Computed values

| formula | space group | functional | shear modulus G [GPa] | Young's modulus E [GPa] |
|---|---|---|---|---|
| NaSc2Ti4Nb4N11 | P-3m1 | r2SCAN meta-GGA | 157 | 387 |
| PtAg2 | C2/m | r²SCAN+rVV10 | 46 | 126 |
| Pt2SiP6 | P21/c | r2SCAN meta-GGA | 113 | 274 |
| Hf₂MgLi₂N₄ | No. 166 | r2SCAN meta-GGA | 134 | 316 |
| Sn₃Ag₄YTe₈ | No. 166 | r2SCAN meta-GGA | 22 | 59 |
| Mg₂CuO₃ | No. 129 | r²SCAN+U+rVV10 | 92 | 234 |
| Al₂NbTi | No. 139 | GGA-PBEsol | 55 | 146 |
| ThTiO4 | I41/amd | r2SCAN meta-GGA | 52 | 140 |
| Li4CaMg2Ge2N6 | P-1 | r2SCAN meta-GGA | 70 | 161 |
| GeIr₄Te₇ | No. 146 | r2SCAN meta-GGA | 73 | 184 |
| FeTeO₃ | No. 62 | r²SCAN+U | 45 | 113 |
| MoTh₂O₅ | No. 87 | r2SCAN meta-GGA | 67 | 179 |
| Hf2RuBi2 | I4/mmm | r2SCAN meta-GGA | 18 | 47 |
| Co₁₅Ti₈Si₈ | No. 216 | r2SCAN meta-GGA | 113 | 287 |
| AlTlAu₂Th | No. 129 | r2SCAN meta-GGA | 33 | 88 |
| InZnSbTe | No. 31 | r²SCAN+rVV10 | 23 | 59 |
| Co₄Fe₅Si | No. 166 | r2SCAN meta-GGA | 122 | 308 |
| TiVGa6 | P4/mmm | r²SCAN+rVV10 | 93 | 224 |
| Ca3Sc4O9 | R3 | r2SCAN meta-GGA | 67 | 174 |
| BeSiN₂ | No. 55 | r2SCAN meta-GGA | 181 | 434 |
| Hg₇MoAs₇P₆ | No. 146 | r²SCAN+rVV10 | 13 | 34 |
| Zn₃Ge₅Re₄O₆N₁₀ | No. 8 | r2SCAN meta-GGA | 120 | 309 |
| V₁₃Cs₃O₂₈F₁₂ | No. 217 | r2SCAN meta-GGA | 10 | 25 |
| CdCa₂SrO₄ | No. 166 | r2SCAN meta-GGA | 62 | 157 |
| RbNaCu2Te2 | P-3m1 | r2SCAN meta-GGA | 21 | 51 |
| NaMg₆AlGe₃O₁₄HF | No. 2 | r2SCAN meta-GGA | 25 | 64 |
| Ga₂Nb₅C₄ | No. 194 | r2SCAN meta-GGA | 120 | 303 |
| Al₂Mg₂LiPTe₄ | No. 5 | r2SCAN meta-GGA | 19 | 48 |
| Sn₃ZrO₈ | No. 31 | r2SCAN meta-GGA | 98 | 255 |
| Sc8ThGe2S8 | P2/m | r2SCAN meta-GGA | 54 | 134 |
| PrGeBO₅ | No. 144 | r2SCAN meta-GGA | 71 | 183 |
| Ni₂Al₂O₉As₂ | No. 11 | r²SCAN+U | 68 | 175 |